First-principles data

| Formula | Space group | Functional | CBM effective mass [m_0] |
|---|---|---|---|
| KBiSn$_{2}$F$_{8}$ | P2/m, No. 10 | r²SCAN+rVV10 | 1.20 |
| Ce$_{2}$Ti$_{2}$O$_{7}$ pyrochlore | - | r²SCAN+U | 1.40 |
| CaB$_{2}$TeO$_{6}$ | R$\bar{3}$, No. 148 | r²SCAN | 1.10 |
| Li$_{2}$AgBr$_{3}$ | Imm2, No. 44 | r²SCAN+rVV10 | 0.40 |
| PbHg$_{2}$Cl$_{6}$ | P$\bar{1}$, No. 2 | r²SCAN+rVV10 | 1.10 |
| K$_{2}$PbZr$_{3}$O$_{8}$ | R3m, No. 160 | r²SCAN | 1.90 |
| Rb$_{2}$Tl$_{2}$Se$_{2}$S | C2/m, No. 12 | r²SCAN+rVV10 | 0.30 |
| Li4ZnFeO6 | C2 | r²SCAN+U | 5.90 |
| BiOsSe | P2$_{1}$/c, No. 14 | r²SCAN | 0.55 |
| C$_{12}$H$_{22}$N$_{2}$O$_{2}$S$_{2}$ | P$\bar{1}$, No. 2 | r²SCAN+rVV10 | 8.20 |
| C24H20O10S2 | P-1 | r²SCAN+rVV10 | 8.20 |
| CaTaF$_{7}$ | P2$_{1}$/m, No. 11 | r²SCAN | 14.00 |
| HgCoNpO6 | P-31c | r²SCAN+U | 20.00 |
| Ca$_{3}$Ge$_{4}$ | P6$_{3}$/m, No. 176 | r²SCAN | 1.30 |
| K4Pu3ZrO12 | Im-3m | r²SCAN | 29.00 |
| Th(SeO$_{3}$)$_{2}$ | P2$_{1}$/c, No. 14 | r²SCAN | 5.40 |